Formula, Symmetry, Functional, Result
B2 Ir3 La1, P6/mmm, PBE, shear modulus 111.7 GPa; modulus of elasticity 289 GPa
Au1 Ba1 Mg1, Pnma, PBE, calculated electronic band gap 0.00 eV